DFT results

crystal  space group  case  method  remark  result
pristine p(2×2)-reconstructed Ge(100) with buckled dimers  -  surface Ge atom (bonded to 3 Ge, and to C of the adsorbate; 0.5 Å below the adsorbate-free surface's top heavy atom) beside intact adsorbed acetone, adsorption density 0.78 nm⁻²  HSE06 ΔSCF on r2SCAN+rVV10 geometries  a 3p hole stands in for the 3d one  Ge 3d5/2 core-level binding energy (CLBE, from the surface's pre-adsorption vacuum level, aligned to one measured peak) 33.65 eV; E$_B$(Ge 3d5/2) − E$_B$(substrate Ge 3d5/2) -0.18 eV
reaction of NiClF with HF to form NiF$_2$ and HCl in the gas phase  -  -  collision-limit rate theory on PW6B95-D3(BJ)//ωB97X-D3(BJ)  the same calculation in ωB97M-V missed its lab check on rates; no saddle was found, and the real rate may be far lower  decadic logarithm of an upper limit on the reaction rate constant in cm³ per molecule per second at 100 °C in the high-pressure limit -16.5; decadic logarithm of an upper limit on the reaction rate constant in cm³ per molecule per second at 200 °C in the high-pressure limit -14.9; decadic logarithm of an upper limit on the reaction rate constant in cm³ per molecule per second at 300 °C in the high-pressure limit -13.9; decadic logarithm of an upper limit on the reaction rate constant in cm³ per molecule per second at 400 °C in the high-pressure limit -13.2
elementary step AlI$_2$(ads) + CuCl(ads) → AlClI$_2$(ads) + Cu(ads) on θ-CuAl$_2$(101) (Al/Cu termination)  -  -  r2SCAN+rVV10//rev-vdW-DF2  the same calculation in rev-vdW-DF2 missed its lab check; the saddle is only one stage's, and another may be higher; DFT didn't follow the whole path  E$_{TS}$ − E$_{IS}$, with the reactants adsorbed separately as the initial state 0.05 eV
amorphous Ga-Zn mixed oxide with a molar Ga-to-Zn ratio of 1:1  -  O atom (neighbours Ga at 1.81 Å (which has 4 O), Zn at 1.87 Å (3 O), Zn at 1.93 Å (4 O); 3.08 Å from the defect) at an O vacancy (charge +2; the missing O was bonded to 3 Ga; nearest metals Ga at 1.8 Å, Ga at 2.2 Å, Ga at 2.5 Å, Zn at 2.9 Å and Zn at 3.8 Å)  r2SCAN ΔSCF  not checked against measurements; a learned potential made the glass; includes a lasting rearrangement of the glass; without the cell's charged background, about 0.2 eV higher per unit of positive charge  O 1s chemical shift in binding energy, referenced to the average of all O sites in the defect-free film -0.01 eV
orthorhombic lead zirconate  -  Ru-for-Zr substitution  r2SCAN with HSE06 band edges  a further charge may be stable  lowest charge state that is stable -4 e
bare Ru(0001)  -  band of the symmetric C-H stretch of CH3 bonded to N (4 modes per cell) at the reacting site after the step Ti(NMe2)4 → Ti(NMe2)3* + NMe2*, 1.0 nm² cell  rev-vdW-DF2  not checked against measurements; the product may have lower forms  infrared intensity per cell for polarization perpendicular to the surface 89 km/mol
indium phosphide  F-43m  ordered alloy with Ge substituting for 1 of 8 In atoms, electrically neutral F-43m cell of In$_7$GeP$_8$, tensile test along [111], fully relaxed apart from the imposed strain  DFT-r2SCAN  on a coarse k-mesh that may miss the band edges  band gap at the r2SCAN peak stress (highest occupied to lowest unoccupied level, zero if the solute adds carriers) 0.00 eV
hafnon (hafnium silicate)  -  Br$_{i}$ diffusion, path: the lowest for long-range travel along one line, charge +1  DFT-PBEsol  a rival form or path lies close; not checked against measurements  migration volume ΔV$_m$ = ∂E$_m$/∂P 3.2 Å^3; strain derivative of the migration barrier for biaxial strain in the (001) plane (tensile positive) -119 meV/%; smallest signed change in migration barrier per unit tensile strain over all orientations, uniaxial stress along [100] -179 meV/%; (∂E$_m$/∂ε)_max over orientations, uniaxial stress along [100], tension positive 67 meV/%
ordered Hf$_{0.5}$Zr$_{0.5}$O$_2$  Pc  Mg-for-Hf substitution, polar o-phase, Hf/Zr on alternating (001) planes, q = -1, defect point group C1  DFT-r2SCAN  -  interatomic distance d_Mg–O from the defect Mg, averaged over 5 adjacent O atoms 2.121 angstrom; net integrated spin magnetization 1 μB
Ir(C2H4)2Cp adsorbed on Ir(211) precovered with 7.7 NH per nm²  -  periodic surface cell of 1.82 square nanometres  rev-vdW-DF2  this method missed its lab check on clean surfaces  formation energy (against Ir(C2H4)2Cp(g)) -1.05 eV; ΔE$_{ads}$ relative to the clean surface (positive = weaker adsorption) 3.87 eV
zinc-blende gallium phosphide  F-43m  O–vacancy defect pair (O$_{P}$–Va$_{Ga}$), charge 0, spin 1, about C3v symmetry, nucleus: Ga with 4 P at 2.34 to 2.37 Å, 2.34 Å from the atom with the most spin, mean of 3 alike  DFT-HSE06  -  Voronoi spin population of the atom 0.005 electrons; s-orbital spin population in the atom's PAW sphere -0.003 electrons; p-projected spin magnetization within the atom's PAW sphere -0.003 electrons; d-projected spin magnetization within the atom's PAW sphere 0.007 electrons
Sn-doped InSb (F-43m, 4.5×10²⁰ cm⁻³, 3.12% of Sb sites substituted)  -  ordered doping with neutral centers, lattice parameters constrained to undoped r2SCAN+rVV10 values, excluding spin-orbit coupling  HSE06 on r2SCAN geometries  not checked against measurements  change in VBM energy due to doping, with the host atom cores as reference 0.106 eV; band-unfolding weight of the VBM state 96 %; atom-projected weight of Sn at the valence band edge E$_V$ 4.3 %; E$_C$(doped) − E$_C$(undoped) with the host cores aligned 0.067 eV; Bloch spectral weight of the CB edge 99 %; Sn contribution to the conduction band minimum 1.2 %